DFT results

1. amorphous In-Ga-Zn oxide (In:Ga:Zn = 1:1:2), Zn atom (bonded to 5 O at 1.94 to 2.18 Å), defect-free, quenched sample 4: r2SCAN with semicore states (remark: such values missed their lab check; a learned potential made the glass) ⁶⁷Zn C_Q -12.7 MHz
2. gas-phase dissociative electron attachment e⁻ + YH(NHMe)2 → YH(NHMe)⁻ + NHMe: PBE0-D3(BJ)//ωB97X-D3(BJ) (remark: not checked against measurements) thermochemical onset at 0 K 3.07 eV
3. 4H-silicon carbide, P_Si, 4H polytype, charge +1, on the Si site with 4 C at 1.88 to 1.89 Å, atom: C with 1 P at 1.82 Å and 3 Si at 1.92 to 1.93 Å, 1.8 Å from the defect: HSE06 ΔSCF on r2SCAN geometries (remark: such values missed their lab check) ΔE_B(C 1s) relative to the same site in the perfect lattice 1.16 eV, C 1s XPS chemical shift vs. the mean of all carbon sites in the defect-free crystal 1.13 eV
4. otherwise clean Si(001)-2×1, with its top layer of Ge, reaction BCl* → B* + Cl* (decomposition of an adsorbed fragment; the group's Cl moves to a surface Ge atom that is three or more bonds from its site) bridging neighbouring atoms of two dimers in one row (Ge and Ge), 2.36 nm² cell: r2SCAN+rVV10 (remark: the surface rearranged as it relaxed) transition-state interatomic distance of the Cl–Ge bond made in the reaction 2.41 Å, TS bond length of the B–Cl bond that is cleaved 2.62 Å, lower bound on the magnitude of the imaginary frequency at the transition state 166 1/cm